At the LAK on r²SCAN geometries level, an O vacancy (charge +1; the missing O was bonded to 2 In and 1 Ga; nearest metals Ga at 1.7 Å, In at 2.3 Å, In at 2.3 Å, Ga at 3.3 Å and Zn at 3.3 Å) in InGaZnO4 (amorphous, low density, 4.75 g/cm³) (remark: not checked against measurements; a learned potential made the glass; this form is never the stable one in HSE06) shows a square root of the second central moment of the full EPR spectrum due to In, Ga and H hyperfine interactions of 92.6 mT, an RMS field spread σ_B of the whole In, Ga and H EPR hyperfine pattern about its center of gravity (largest single-nucleus contribution excluded) of 43.1 mT and a spin delocalization (participation ratio, fraction of the ~170-atom cell) of 0.046.